DFT results

| Formula | Space group | Method | Remark | Electron effective mass [electron masses] |
|---|---|---|---|---|
| Mg6CdO7 | Immm | r2SCAN | - | 0.41 |
| Sr2TlInBrCl5 | P1 | vdW-DF-cx | doubtful | 0.97 |
| half-Heusler BiRhTi | - | r2SCAN | - | 0.69 |
| YLa₃Te₄F₄ | P2/m | r2SCAN | - | 0.52 |
| LuBiV2O8 | I-4m2 | r2SCAN | - | 1.58 |
| CuSCO₃F₃ | R-3 | r2SCAN+rVV10 | - | 1.01 |
| Cs2RbKS2 | P-4m2 | r2SCAN | - | 0.37 |
| AlInNa₂Se₄ | I-4 | rSCAN | - | 0.26 |
| CsRb3AuICl2 | Pm | vdW-DF-cx | - | 0.69 |
| PbBaFr₂F₆ | R3 | r2SCAN | - | 0.80 |
| SnMg₆S₈ | Fm-3m | r2SCAN | - | 0.34 |
| MnScNaCl₆ | P312 | r2SCAN | doubtful | 2.92 |